| Crystal | Symmetry | System | Theory | Remark | Result |
|---|---|---|---|---|---|
| ScRu2P2 | I4/mmm | (100) surface, 4.0 Å film | HISS | - | workfunction 4.87 eV |
| Ag2GeTe3 | Cmc2_1 | (110) facet, 13.2 Å thick layer | HSE06 | - | ionisation energy 5.50 eV |
| In4Ga2AlAs7 | Cm | Ga_i⁰ center, vs. pure elements, 42 atoms/cell | LDA | doubtful: it includes the strain energy of another functional's geometry | formation enthalpy 1.78 eV |
| BaVS3 | C222_1 | (110) facet, 22.9 Å thick layer | r2SCAN | - | maximum atom-resolved spin moment 1.039 μ_B |